Calculated properties

crystal	space group	system	functional	surface energy [J/m2]
B2 WTa(100) surface	-	terminated by a half-occupied layer of Ta, with W beneath	DFT (r2SCAN)	3.9
hexagonal Ti5Si3B(0001) surface	P6_3/mcm, #193	terminated by a half-occupied layer of Ti2B, with Ti3Si3 beneath	DFT (r2SCAN)	2.3
trigonal GaPdLiF6(10-10) surface	P-31c, #163	terminated by LiF2 (out of LiGaF4), with GaF2 (out of LiGaF4) and Pd2F4 beneath	DFT (r2SCAN)	0.6
tetragonal Ga4V2Hf(100) surface	I4/mmm, #139	terminated by 2 Ga, with HfV2 beneath	DFT (r2SCAN)	1.9
monoclinic Ni5Co(001) surface	C2/m, #12	terminated by a half-occupied layer of Ni, with Ni, Ni and Co beneath	DFT (r2SCAN)	2.5
tetragonal InCo2Zr2(201) surface	P4/mbm, #127	Co-terminated, with Zr beneath	DFT (r2SCAN)	1.8
hexagonal Cu5Si(10-10) surface	P-62m, #189	terminated by a half-occupied layer of CuSi, with 2 Cu beneath	DFT (r2SCAN)	1.5
monoclinic NbLuO4(001) surface	P2/c, #13	O-terminated, with O and LuNb beneath	DFT (r2SCAN)	1.2
LaPt	Cmcm	(110) surface, ending in Pt over La	DFT (r2SCAN)	1.1
triclinic V3UO10(100) surface	P-1, #2	terminated by 2 O, with O beneath	r²SCAN+U	0.7
cubic HfS2(111) surface	Fd-3m, #227	terminated by a half-occupied layer of Hf, with 4 S beneath	DFT (r2SCAN)	0.9
monoclinic La3C3Cl2(102) surface	P2_1/c, #14	La-terminated, with LaC2Cl beneath	DFT (r2SCAN)	0.6
Ag2HgSiS4	I-42m	(001) surface, ending in half a plane of Ag over 2 S	DFT (r2SCAN)	0.3
ErMg2	P63/mmc	(10-10) surface, ending in half a plane of Mg over 2 Mg and Er2Mg	DFT (r2SCAN)	1.0
C10H8CdCl2N2	Pban	(021) surface, ending in half a plane of H over 2 C	r²SCAN+rVV10	0.2
triclinic PdK2S8O26(001) surface	P-1, #2	O-terminated, with O and K beneath	DFT (r2SCAN)	0.1
orthorhombic CoBa2O4(100) surface	Pnma, #62	terminated by O (out of BaO), with Ba (out of BaO) and Ba beneath	r²SCAN+U	0.8
monoclinic Y3PTe2(001) surface	C2/m, #12	terminated by a half-occupied layer of Te, with 3 Y beneath	r²SCAN+rVV10	1.1
hexagonal Al5Rh2(0001) surface	P6_3/mmc, #194	terminated by a half-occupied layer of Al, with 3 Al beneath	DFT (r2SCAN)	1.5
orthorhombic LiRbO(101) surface	Pnma, #62	terminated by 2 Rb, with O beneath	DFT (r2SCAN)	0.4
La5Ir2O12	C2/m	(11-2) surface, ending in O over IrO4	DFT (r2SCAN)	0.8
wolframite-type MoMnO4(010) surface	-	terminated by 2 O, with Mn beneath	r²SCAN+U	0.5
Sm2Zn6Ge3	P-62m	(10-10) surface, ending in Ge over Sm	DFT (r2SCAN)	1.2
Cs3NpO4(OH)2·3H2O	C2/c	(11-1) surface, ending in 2 H over O (out of CsO2), H, 2 Cs, CsO (out of CsO2), O, OH, O3H, H, H and H	DFT (r2SCAN)	0.2